Simulation summary

scalar-relativistic LDA run on pair of neutral O and Tl atoms in vacuum, lowest-energy state found, with respect to the isolated atoms (remark: not checked against measurements) finished: interaction energy at a separation of 0.2 Å = 10142.8 eV, interaction energy at a separation of 0.25 Å = 6296.0 eV, interaction energy at a separation of 0.3 Å = 4070.5 eV, interaction energy at a separation of 0.35 Å = 2738.5 eV, interaction energy at a separation of 0.4 Å = 1915.5 eV, interaction energy at a separation of 0.45 Å = 1378.5 eV
DFT (PBEsol) run on SiO2 (amorphous, surface OH: 4.1 nm⁻²), band of the Si-O stretch of OH bonded to Si (mixed with the motion of the slab's own bonds; one mode per cell) at the reacting site before the step O-H* + O-SiCl3* → (O)2SiCl2* + HCl (earlier: SiCl4 binds at O-H and loses Cl as HCl), in-plane cell area of 1.5 nm² (remark: such values missed their lab check in r2SCAN+rVV10; one small patch, and a learned potential made the glass) finished: harmonic wavenumber = 907 cm-1